{"compound": "amorphous InGaZnO4 (cooled at 3 K/ps)", "system": "O atom (bonded to 1 In, 1 Ga and 2 Zn; 2.88 Å from the defect) at an O vacancy holding two H (charge +2; as one H on metal and a hydroxyl; the missing O was bonded to 2 In, 1 Ga and 1 Zn; nearest metals Ga at 1.9 Å, Zn at 2.1 Å, In at 2.3 Å, In at 2.5 Å and Zn at 3.3 Å)", "method": "r2SCAN", "remark": "not checked against measurements; a learned potential made the glass; without the cell's charged background, about 0.2 eV higher per unit of positive charge; with the core hole its sign may differ", "O 1s binding energy shift in the initial-state approximation, relative to the O mean in the pristine film [eV]": 0.02, "change in the atom's initial-state O 1s binding energy on introducing the defect [eV]": 0.15}
{"compound": "perovskite (SrTiO3)_4 containing 1 Ti-site Mg and 2 Sr-site La", "system": "most favorable arrangement found, cell and ions relaxed, space group P1, referred to pseudo-cubic axes a ≤ b ≤ c", "method": "LDA", "remark": "not checked against measurements", "lattice parameter along the a axis [Å]": 3.868, "lattice constant b [Å]": 3.869, "lattice parameter c [Å]": 3.869, "volume per formula unit [Å3]": 57.90, "average M–X–M angle between connected octahedra [degrees]": 161.8, "max(abs(α − 90°), abs(β − 90°), abs(γ − 90°)) [degrees]": 0.3}
{"compound": "Ru", "space_group": "P63/mmc", "system": "adsorbed atomic H on the (0001) surface, unreconstructed, with the A step (close-packed, with a square microfacet), on the vicinal (01-19) surface with terraces 10.5 Å wide on average, between A and B steps in turn, one H per 8.1 Å of step, with H at the step, in an hcp hollow, bonded to 2 Ru of the step's edge and 1 Ru of the terrace", "method": "PBEsol", "remark": "not checked against measurements; on a coarse k-mesh; may be a saddle", "relative energy ΔE with respect to the preferred site at the step [eV]": 0.06}
{"compound": "hydrogen interstitial close to the amorphous HfO2/amorphous In3GaZn2O8 interface", "system": "0.1 Å inside a-HfO2 from interface 2, coordinated by 1 O (q = +1) or by 1 Hf and 1 In (q = -1)", "method": "HSE06", "remark": "one site in one model; one charge is only metastable; this method missed its lab check; includes rebonding", "vertical charge transition level above the VBM of amorphous In3GaZn2O8 (charge 0 → +1) [eV]": 0.35, "relaxation energy after the vertical transition from charge 0 to +1 [eV]": 5.02, "ΔQ between the relaxed geometries of charge states +1 and 0 [amu^½ Å]": 6.3}
{"compound": "oxygen adatom defect on an unsupported 2H-WSe2 monolayer with 4% in-plane biaxial tensile strain", "method": "rev-vdW-DF2", "remark": "the same atoms are lower as another defect; not checked against measurements", "binding energy of the free neutral atom to the sheet (positive if bound) [eV]": 2.82}
{"compound": "amorphous In-Ga-Zn-O (In:Ga:Zn = 3:2:1)", "system": "In atom (bonded to 6 O; 3.69 Å from the defect) at an O vacancy holding one H (charge +1; as H on metal; the missing O was bonded to 3 In and 1 Ga; nearest metals In at 1.9 Å, In at 2.2 Å, In at 2.6 Å, Ga at 2.7 Å and In at 3.8 Å)", "method": "HSE06 on r2SCAN geometries", "remark": "such values missed their lab check, which had only other elements; a learned potential made the glass", "¹¹⁵In quadrupolar coupling constant C_Q [MHz]": 148}
{"compound": "amorphous SiO2 with 4.1 OH per nm²", "system": "reaction [C5H9O2]* + Mo(CO)6 → [C5H9O2]Mo(CO)5* + CO at a full inhibitor layer of pivalic acid (bound by tBuCOOH + OH* → C5H9O2* + H2O; 2.8 per nm²), less one molecule per cell,, 1.45 nm² cell", "method": "r2SCAN+rVV10", "remark": "an unconfirmed saddle; one patch of a glass that a learned potential made; the slab has a lower form", "QTAIM charge of the reacting O atom at the transition state [e]": -1.25, "QTAIM charge of the reacting Mo atom at the transition state [e]": 1.46, "QTAIM charge of the reacting C atom at the transition state [e]": 1.15}
{"compound": "aq. reaction producing SiH3(NH2) + SiH(OH)(NH2)2 from SiH(NH2)2(NHSiH3) + H2O", "system": "1 mol dm⁻³ in pure water, undissociated forms, no explicit solvent", "method": "r2SCAN-D4/SMD//B3LYP-D4", "remark": "checked against only a few measurements", "Gibbs free energy of reaction at 25 °C [kJ mol⁻¹]": -42.8}